| crystal | symmetry | functional | net magnetization [μB per atom] |
|---|---|---|---|
| palmierite-type V2Ba3O8 | - | DFT-r2SCAN | 0.0 |
| Sb4Te2Se | R-3m | r2SCAN+rVV10 | 0.0 |